DFT results

Within r²SCAN+rVV10, the reaction MoOF4 → MoOF3* + F* (opening one of the surface's Si-Si bonds) on Si(100)-(2×1), with one H on each dimer atom (1.18 nm² cell) (remark: not checked against measurements) is found to have a reaction energy from the separated reactants to the adsorbed products of -0.41 eV.
Within rev-vdW-DF2, HCOO(a) → HCO(a) + O(a) on the Ru(10-11) facet (remark: not checked against measurements) is found to have a ΔE of reaction with adsorbates at infinite separation of -0.68 eV.